Computed values

We ran DFT (r2SCAN) on LiAlGeO4 in Imma, orthorhombic (temperature: 300) and found that its maximum directional lattice thermal conductivity at 300 K from the Boltzmann transport equation with r2SCAN is 29.02 W/(m K), its directionally averaged lattice thermal conductivity κl at 300 K for a monoisotopic composition (Peierls–Boltzmann equation, r2SCAN) is 26.78 W/(m K), its Γ_4ph/Γ_total of heat-carrying phonons at 300 K (r2SCAN, BTE) is 1.8 %, its r2SCAN BTE mean free path Λ50 at 50% thermal conductivity accumulation at 300 K is 94.0 nm, its a-axis lattice thermal conductivity at 300 K (r2SCAN, phonon BTE) is 23.19 W/(m K) and its component of the lattice thermal conductivity tensor along b at 300 K (DFT-r2SCAN, BTE) is 29.02 W/(m K). When Cs4RbSiBiAs2 in P21/m, monoclinic (temperature: 300) is calculated with DFT (r2SCAN), the maximum directional lattice thermal conductivity at 300 K from the Boltzmann transport equation with r2SCAN is 0.30 W/(m K), the directionally averaged lattice thermal conductivity κl at 300 K for a monoisotopic composition (Peierls–Boltzmann equation, r2SCAN) is 0.23 W/(m K), the Γ_4ph/Γ_total of heat-carrying phonons at 300 K (r2SCAN, BTE) is 20.1 %, the r2SCAN BTE mean free path Λ50 at 50% thermal conductivity accumulation at 300 K is 5.4 nm, the a-axis lattice thermal conductivity at 300 K (r2SCAN, phonon BTE) is 0.17 W/(m K) and the component of the lattice thermal conductivity tensor along b at 300 K (DFT-r2SCAN, BTE) is 0.30 W/(m K). When HgZnGeTe4 in I-4 (temperature: 300) is calculated with r2SCAN+rVV10, the maximum directional lattice thermal conductivity at 300 K from the Boltzmann transport equation with r2SCAN is 1.60 W/(m K), the directionally averaged lattice thermal conductivity κl at 300 K for a monoisotopic composition (Peierls–Boltzmann equation, r2SCAN) is 1.53 W/(m K), the Γ_4ph/Γ_total of heat-carrying phonons at 300 K (r2SCAN, BTE) is 14.6 %, the r2SCAN BTE mean free path Λ50 at 50% thermal conductivity accumulation at 300 K is 72.0 nm, the a-axis lattice thermal conductivity at 300 K (r2SCAN, phonon BTE) is 1.48 W/(m K) and the component of the lattice thermal conductivity tensor along b at 300 K (DFT-r2SCAN, BTE) is 1.48 W/(m K). When Cu2BeSiS4 in I-4, tetragonal (temperature: 300) is calculated with DFT (r2SCAN), the maximum directional lattice thermal conductivity at 300 K from the Boltzmann transport equation with r2SCAN is 8.51 W/(m K), the directionally averaged lattice thermal conductivity κl at 300 K for a monoisotopic composition (Peierls–Boltzmann equation, r2SCAN) is 8.03 W/(m K), the Γ_4ph/Γ_total of heat-carrying phonons at 300 K (r2SCAN, BTE) is 9.9 %, the r2SCAN BTE mean free path Λ50 at 50% thermal conductivity accumulation at 300 K is 234.6 nm, the a-axis lattice thermal conductivity at 300 K (r2SCAN, phonon BTE) is 7.72 W/(m K) and the component of the lattice thermal conductivity tensor along b at 300 K (DFT-r2SCAN, BTE) is 7.72 W/(m K). When β-cristobalite-like carbon dioxide (temperature: 300) is calculated with DFT (r2SCAN), the maximum directional lattice thermal conductivity at 300 K from the Boltzmann transport equation with r2SCAN is 132.45 W/(m K), the directionally averaged lattice thermal conductivity κl at 300 K for a monoisotopic composition (Peierls–Boltzmann equation, r2SCAN) is 128.27 W/(m K), the Γ_4ph/Γ_total of heat-carrying phonons at 300 K (r2SCAN, BTE) is 1.8 %, the r2SCAN BTE mean free path Λ50 at 50% thermal conductivity accumulation at 300 K is 108.9 nm, the a-axis lattice thermal conductivity at 300 K (r2SCAN, phonon BTE) is 125.17 W/(m K) and the component of the lattice thermal conductivity tensor along b at 300 K (DFT-r2SCAN, BTE) is 125.17 W/(m K). We ran DFT (r2SCAN) on PbThMo10Re2Se6S10 in P-1, triclinic and found that its maximum directional lattice thermal conductivity at 300 K from the Boltzmann transport equation with r2SCAN is 1.64 W/(m K). When the zinc gallium tin nitride ZnGa2SnN4 in Pmn21, orthorhombic (temperature: 300) is calculated with DFT (r2SCAN), the maximum directional lattice thermal conductivity at 300 K from the Boltzmann transport equation with r2SCAN is 70.23 W/(m K), the directionally averaged lattice thermal conductivity κl at 300 K for a monoisotopic composition (Peierls–Boltzmann equation, r2SCAN) is 74.79 W/(m K), the Γ_4ph/Γ_total of heat-carrying phonons at 300 K (r2SCAN, BTE) is 4.0 %, the r2SCAN BTE mean free path Λ50 at 50% thermal conductivity accumulation at 300 K is 428.4 nm, the a-axis lattice thermal conductivity at 300 K (r2SCAN, phonon BTE) is 68.01 W/(m K) and the component of the lattice thermal conductivity tensor along b at 300 K (DFT-r2SCAN, BTE) is 62.37 W/(m K). When actinium nitride (AcN) in P63mc, hexagonal (temperature: 300) is calculated with DFT (r2SCAN), the maximum directional lattice thermal conductivity at 300 K from the Boltzmann transport equation with r2SCAN is 31.64 W/(m K), the directionally averaged lattice thermal conductivity κl at 300 K for a monoisotopic composition (Peierls–Boltzmann equation, r2SCAN) is 26.41 W/(m K), the Γ_4ph/Γ_total of heat-carrying phonons at 300 K (r2SCAN, BTE) is 5.0 %, the r2SCAN BTE mean free path Λ50 at 50% thermal conductivity accumulation at 300 K is 62.0 nm, the a-axis lattice thermal conductivity at 300 K (r2SCAN, phonon BTE) is 23.77 W/(m K) and the component of the lattice thermal conductivity tensor along b at 300 K (DFT-r2SCAN, BTE) is 23.77 W/(m K). We ran r2SCAN+rVV10 on Ag2ZnGeTe4 in I-4 (temperature: 300) and found that its maximum directional lattice thermal conductivity at 300 K from the Boltzmann transport equation with r2SCAN is 1.20 W/(m K), its directionally averaged lattice thermal conductivity κl at 300 K for a monoisotopic composition (Peierls–Boltzmann equation, r2SCAN) is 1.19 W/(m K), its Γ_4ph/Γ_total of heat-carrying phonons at 300 K (r2SCAN, BTE) is 27.2 %, its r2SCAN BTE mean free path Λ50 at 50% thermal conductivity accumulation at 300 K is 40.5 nm, its a-axis lattice thermal conductivity at 300 K (r2SCAN, phonon BTE) is 1.20 W/(m K) and its component of the lattice thermal conductivity tensor along b at 300 K (DFT-r2SCAN, BTE) is 1.20 W/(m K). When MgCrIrS4 in Imma (temperature: 300) is calculated with DFT (r2SCAN) (remark: without scattering by spins), the maximum directional lattice thermal conductivity at 300 K from the Boltzmann transport equation with r2SCAN is 28.54 W/(m K), the directionally averaged lattice thermal conductivity κl at 300 K for a monoisotopic composition (Peierls–Boltzmann equation, r2SCAN) is 22.95 W/(m K), the a-axis lattice thermal conductivity at 300 K (r2SCAN, phonon BTE) is 20.06 W/(m K), the component of the lattice thermal conductivity tensor along b at 300 K (DFT-r2SCAN, BTE) is 28.54 W/(m K) and the c-axis phonon thermal conductivity κph at T = 300 K (Boltzmann transport equation, r²SCAN meta-GGA) is 19.28 W/(m K). When the zirconium tin oxide ZrSn2O6 in Cmmm, orthorhombic (temperature: 300) is calculated with DFT (r2SCAN), the maximum directional lattice thermal conductivity at 300 K from the Boltzmann transport equation with r2SCAN is 33.38 W/(m K), the directionally averaged lattice thermal conductivity κl at 300 K for a monoisotopic composition (Peierls–Boltzmann equation, r2SCAN) is 25.87 W/(m K), the Γ_4ph/Γ_total of heat-carrying phonons at 300 K (r2SCAN, BTE) is 4.9 %, the r2SCAN BTE mean free path Λ50 at 50% thermal conductivity accumulation at 300 K is 57.0 nm, the a-axis lattice thermal conductivity at 300 K (r2SCAN, phonon BTE) is 20.38 W/(m K) and the component of the lattice thermal conductivity tensor along b at 300 K (DFT-r2SCAN, BTE) is 21.56 W/(m K). We ran DFT (r2SCAN) on Be2GeSiN4 in I-4, tetragonal (temperature: 300) and found that its maximum directional lattice thermal conductivity at 300 K from the Boltzmann transport equation with r2SCAN is 109.46 W/(m K), its directionally averaged lattice thermal conductivity κl at 300 K for a monoisotopic composition (Peierls–Boltzmann equation, r2SCAN) is 111.95 W/(m K), its Γ_4ph/Γ_total of heat-carrying phonons at 300 K (r2SCAN, BTE) is 1.3 %, its r2SCAN BTE mean free path Λ50 at 50% thermal conductivity accumulation at 300 K is 248.8 nm, its a-axis lattice thermal conductivity at 300 K (r2SCAN, phonon BTE) is 89.44 W/(m K) and its component of the lattice thermal conductivity tensor along b at 300 K (DFT-r2SCAN, BTE) is 89.44 W/(m K). We ran DFT (r2SCAN) on Mg6HfV2O10 in P21/m (temperature: 300) (remark: without scattering by spins) and found that its maximum directional lattice thermal conductivity at 300 K from the Boltzmann transport equation with r2SCAN is 15.44 W/(m K), its directionally averaged lattice thermal conductivity κl at 300 K for a monoisotopic composition (Peierls–Boltzmann equation, r2SCAN) is 10.64 W/(m K), its a-axis lattice thermal conductivity at 300 K (r2SCAN, phonon BTE) is 10.90 W/(m K), its component of the lattice thermal conductivity tensor along b at 300 K (DFT-r2SCAN, BTE) is 15.44 W/(m K) and its c-axis phonon thermal conductivity κph at T = 300 K (Boltzmann transport equation, r²SCAN meta-GGA) is 3.69 W/(m K). We ran DFT (r2SCAN) on the palladium tin oxide Pd3SnO8 in P2/m, monoclinic (temperature: 300) and found that its maximum directional lattice thermal conductivity at 300 K from the Boltzmann transport equation with r2SCAN is 80.94 W/(m K), its directionally averaged lattice thermal conductivity κl at 300 K for a monoisotopic composition (Peierls–Boltzmann equation, r2SCAN) is 44.86 W/(m K), its Γ_4ph/Γ_total of heat-carrying phonons at 300 K (r2SCAN, BTE) is 4.4 %, its r2SCAN BTE mean free path Λ50 at 50% thermal conductivity accumulation at 300 K is 94.6 nm, its a-axis lattice thermal conductivity at 300 K (r2SCAN, phonon BTE) is 16.40 W/(m K) and its component of the lattice thermal conductivity tensor along b at 300 K (DFT-r2SCAN, BTE) is 80.94 W/(m K). We ran DFT (r2SCAN) on the neodymium tungsten oxide Nd6WO12 in R-3, rhombohedral (temperature: 300) and found that its maximum directional lattice thermal conductivity at 300 K from the Boltzmann transport equation with r2SCAN is 4.51 W/(m K), its directionally averaged lattice thermal conductivity κl at 300 K for a monoisotopic composition (Peierls–Boltzmann equation, r2SCAN) is 3.88 W/(m K), its Γ_4ph/Γ_total of heat-carrying phonons at 300 K (r2SCAN, BTE) is 6.9 %, its r2SCAN BTE mean free path Λ50 at 50% thermal conductivity accumulation at 300 K is 40.5 nm, its a-axis lattice thermal conductivity at 300 K (r2SCAN, phonon BTE) is 3.54 W/(m K) and its component of the lattice thermal conductivity tensor along b at 300 K (DFT-r2SCAN, BTE) is 3.54 W/(m K). We ran DFT (r2SCAN) on Cs2SnO3 in Cmcm (temperature: 300) and found that its maximum directional lattice thermal conductivity at 300 K from the Boltzmann transport equation with r2SCAN is 2.28 W/(m K), its directionally averaged lattice thermal conductivity κl at 300 K for a monoisotopic composition (Peierls–Boltzmann equation, r2SCAN) is 1.24 W/(m K), its Γ_4ph/Γ_total of heat-carrying phonons at 300 K (r2SCAN, BTE) is 30.0 %, its r2SCAN BTE mean free path Λ50 at 50% thermal conductivity accumulation at 300 K is 2.2 nm, its a-axis lattice thermal conductivity at 300 K (r2SCAN, phonon BTE) is 0.61 W/(m K) and its component of the lattice thermal conductivity tensor along b at 300 K (DFT-r2SCAN, BTE) is 0.80 W/(m K). When the zinc indium tin phosphide ZnIn2SnP4 in I-42m, tetragonal (temperature: 300) is calculated with r2SCAN+rVV10, the maximum directional lattice thermal conductivity at 300 K from the Boltzmann transport equation with r2SCAN is 39.70 W/(m K), the directionally averaged lattice thermal conductivity κl at 300 K for a monoisotopic composition (Peierls–Boltzmann equation, r2SCAN) is 42.00 W/(m K), the Γ_4ph/Γ_total of heat-carrying phonons at 300 K (r2SCAN, BTE) is 21.5 %, the r2SCAN BTE mean free path Λ50 at 50% thermal conductivity accumulation at 300 K is 474.3 nm, the a-axis lattice thermal conductivity at 300 K (r2SCAN, phonon BTE) is 39.36 W/(m K) and the component of the lattice thermal conductivity tensor along b at 300 K (DFT-r2SCAN, BTE) is 39.36 W/(m K). When BaZrTeO6 in P312 (temperature: 300) is calculated with DFT (r2SCAN), the maximum directional lattice thermal conductivity at 300 K from the Boltzmann transport equation with r2SCAN is 4.79 W/(m K), the directionally averaged lattice thermal conductivity κl at 300 K for a monoisotopic composition (Peierls–Boltzmann equation, r2SCAN) is 4.16 W/(m K), the Γ_4ph/Γ_total of heat-carrying phonons at 300 K (r2SCAN, BTE) is 7.4 %, the r2SCAN BTE mean free path Λ50 at 50% thermal conductivity accumulation at 300 K is 19.1 nm, the a-axis lattice thermal conductivity at 300 K (r2SCAN, phonon BTE) is 4.79 W/(m K) and the component of the lattice thermal conductivity tensor along b at 300 K (DFT-r2SCAN, BTE) is 4.79 W/(m K). We ran r2SCAN+rVV10 on CsRbCdSiSe4 in C2/c, monoclinic and found that its maximum directional lattice thermal conductivity at 300 K from the Boltzmann transport equation with r2SCAN is 0.41 W/(m K). We ran r2SCAN+D4 on AsP in Cmc21, orthorhombic (temperature: 300) and found that its maximum directional lattice thermal conductivity at 300 K from the Boltzmann transport equation with r2SCAN is 47.83 W/(m K), its directionally averaged lattice thermal conductivity κl at 300 K for a monoisotopic composition (Peierls–Boltzmann equation, r2SCAN) is 24.14 W/(m K), its Γ_4ph/Γ_total of heat-carrying phonons at 300 K (r2SCAN, BTE) is 12.3 %, its r2SCAN BTE mean free path Λ50 at 50% thermal conductivity accumulation at 300 K is 76.1 nm, its a-axis lattice thermal conductivity at 300 K (r2SCAN, phonon BTE) is 47.83 W/(m K) and its component of the lattice thermal conductivity tensor along b at 300 K (DFT-r2SCAN, BTE) is 4.13 W/(m K). When Cs4Zn2SnGeTe8 in P-1 is calculated with r2SCAN+rVV10, the maximum directional lattice thermal conductivity at 300 K from the Boltzmann transport equation with r2SCAN is 0.32 W/(m K). When AgHg2AlTe4 in I-42m (temperature: 300) is calculated with r2SCAN+rVV10, the maximum directional lattice thermal conductivity at 300 K from the Boltzmann transport equation with r2SCAN is 0.62 W/(m K), the directionally averaged lattice thermal conductivity κl at 300 K for a monoisotopic composition (Peierls–Boltzmann equation, r2SCAN) is 0.56 W/(m K), the Γ_4ph/Γ_total of heat-carrying phonons at 300 K (r2SCAN, BTE) is 39.1 %, the r2SCAN BTE mean free path Λ50 at 50% thermal conductivity accumulation at 300 K is 15.7 nm, the a-axis lattice thermal conductivity at 300 K (r2SCAN, phonon BTE) is 0.62 W/(m K) and the component of the lattice thermal conductivity tensor along b at 300 K (DFT-r2SCAN, BTE) is 0.62 W/(m K). We ran DFT (r2SCAN) on BeHfO3 in R-3c (temperature: 300) and found that its maximum directional lattice thermal conductivity at 300 K from the Boltzmann transport equation with r2SCAN is 19.11 W/(m K), its directionally averaged lattice thermal conductivity κl at 300 K for a monoisotopic composition (Peierls–Boltzmann equation, r2SCAN) is 18.80 W/(m K), its Γ_4ph/Γ_total of heat-carrying phonons at 300 K (r2SCAN, BTE) is 4.0 %, its r2SCAN BTE mean free path Λ50 at 50% thermal conductivity accumulation at 300 K is 92.1 nm, its a-axis lattice thermal conductivity at 300 K (r2SCAN, phonon BTE) is 18.47 W/(m K) and its component of the lattice thermal conductivity tensor along b at 300 K (DFT-r2SCAN, BTE) is 18.47 W/(m K). We ran DFT (r2SCAN) on the cesium niobium oxide CsNb3O8 in P21/m, monoclinic (temperature: 300) and found that its maximum directional lattice thermal conductivity at 300 K from the Boltzmann transport equation with r2SCAN is 1.86 W/(m K), its directionally averaged lattice thermal conductivity κl at 300 K for a monoisotopic composition (Peierls–Boltzmann equation, r2SCAN) is 1.28 W/(m K), its Γ_4ph/Γ_total of heat-carrying phonons at 300 K (r2SCAN, BTE) is 13.6 %, its r2SCAN BTE mean free path Λ50 at 50% thermal conductivity accumulation at 300 K is 8.1 nm, its a-axis lattice thermal conductivity at 300 K (r2SCAN, phonon BTE) is 0.56 W/(m K) and its component of the lattice thermal conductivity tensor along b at 300 K (DFT-r2SCAN, BTE) is 1.41 W/(m K). When BeSO4 in I-4 (temperature: 300) is calculated with r2SCAN+rVV10, the maximum directional lattice thermal conductivity at 300 K from the Boltzmann transport equation with r2SCAN is 20.15 W/(m K), the directionally averaged lattice thermal conductivity κl at 300 K for a monoisotopic composition (Peierls–Boltzmann equation, r2SCAN) is 19.35 W/(m K), the Γ_4ph/Γ_total of heat-carrying phonons at 300 K (r2SCAN, BTE) is 22.1 %, the r2SCAN BTE mean free path Λ50 at 50% thermal conductivity accumulation at 300 K is 26.2 nm, the a-axis lattice thermal conductivity at 300 K (r2SCAN, phonon BTE) is 20.15 W/(m K) and the component of the lattice thermal conductivity tensor along b at 300 K (DFT-r2SCAN, BTE) is 20.15 W/(m K). When Cu2GaBSe4 in I-4 (temperature: 300) is calculated with DFT (r2SCAN), the maximum directional lattice thermal conductivity at 300 K from the Boltzmann transport equation with r2SCAN is 5.94 W/(m K), the directionally averaged lattice thermal conductivity κl at 300 K for a monoisotopic composition (Peierls–Boltzmann equation, r2SCAN) is 5.58 W/(m K), the Γ_4ph/Γ_total of heat-carrying phonons at 300 K (r2SCAN, BTE) is 8.5 %, the r2SCAN BTE mean free path Λ50 at 50% thermal conductivity accumulation at 300 K is 120.5 nm, the a-axis lattice thermal conductivity at 300 K (r2SCAN, phonon BTE) is 5.25 W/(m K) and the component of the lattice thermal conductivity tensor along b at 300 K (DFT-r2SCAN, BTE) is 5.25 W/(m K). We ran DFT (r2SCAN) on Cu3HgZn2GaSiTe8 in P2 and found that its maximum directional lattice thermal conductivity at 300 K from the Boltzmann transport equation with r2SCAN is 2.83 W/(m K), its directionally averaged lattice thermal conductivity κl at 300 K for a monoisotopic composition (Peierls–Boltzmann equation, r2SCAN) is 2.59 W/(m K), its Γ_4ph/Γ_total of heat-carrying phonons at 300 K (r2SCAN, BTE) is 17.5 %, its r2SCAN BTE mean free path Λ50 at 50% thermal conductivity accumulation at 300 K is 54.0 nm, its a-axis lattice thermal conductivity at 300 K (r2SCAN, phonon BTE) is 2.81 W/(m K) and its component of the lattice thermal conductivity tensor along b at 300 K (DFT-r2SCAN, BTE) is 2.07 W/(m K). When Mo2CF2 in P-3m1, trigonal (temperature: 300) is calculated with r2SCAN+D4 (remark: without scattering by spins), the maximum directional lattice thermal conductivity at 300 K from the Boltzmann transport equation with r2SCAN is 14.52 W/(m K), the directionally averaged lattice thermal conductivity κl at 300 K for a monoisotopic composition (Peierls–Boltzmann equation, r2SCAN) is 10.86 W/(m K), the a-axis lattice thermal conductivity at 300 K (r2SCAN, phonon BTE) is 14.52 W/(m K), the component of the lattice thermal conductivity tensor along b at 300 K (DFT-r2SCAN, BTE) is 14.52 W/(m K) and the c-axis phonon thermal conductivity κph at T = 300 K (Boltzmann transport equation, r²SCAN meta-GGA) is 2.90 W/(m K). We ran DFT (r2SCAN) on Th2CdP2O2 in P-4m2, tetragonal (temperature: 300) and found that its maximum directional lattice thermal conductivity at 300 K from the Boltzmann transport equation with r2SCAN is 8.83 W/(m K), its directionally averaged lattice thermal conductivity κl at 300 K for a monoisotopic composition (Peierls–Boltzmann equation, r2SCAN) is 7.33 W/(m K), its Γ_4ph/Γ_total of heat-carrying phonons at 300 K (r2SCAN, BTE) is 4.6 %, its r2SCAN BTE mean free path Λ50 at 50% thermal conductivity accumulation at 300 K is 54.4 nm, its a-axis lattice thermal conductivity at 300 K (r2SCAN, phonon BTE) is 8.83 W/(m K) and its component of the lattice thermal conductivity tensor along b at 300 K (DFT-r2SCAN, BTE) is 8.83 W/(m K). We ran DFT (r2SCAN) on Cu2SiTe3 in Cmc21, orthorhombic (temperature: 300) and found that its maximum directional lattice thermal conductivity at 300 K from the Boltzmann transport equation with r2SCAN is 6.99 W/(m K), its directionally averaged lattice thermal conductivity κl at 300 K for a monoisotopic composition (Peierls–Boltzmann equation, r2SCAN) is 6.90 W/(m K), its Γ_4ph/Γ_total of heat-carrying phonons at 300 K (r2SCAN, BTE) is 14.4 %, its r2SCAN BTE mean free path Λ50 at 50% thermal conductivity accumulation at 300 K is 117.7 nm, its a-axis lattice thermal conductivity at 300 K (r2SCAN, phonon BTE) is 6.85 W/(m K) and its component of the lattice thermal conductivity tensor along b at 300 K (DFT-r2SCAN, BTE) is 6.43 W/(m K). We ran r2SCAN+rVV10 on chalcopyrite MgSnAs2 and found that its maximum directional lattice thermal conductivity at 300 K from the Boltzmann transport equation with r2SCAN is 13.43 W/(m K). We ran r2SCAN+rVV10 on ordered GeTe0.75Se0.25 in P63mc, hexagonal and found that its maximum directional lattice thermal conductivity at 300 K from the Boltzmann transport equation with r2SCAN is 4.62 W/(m K).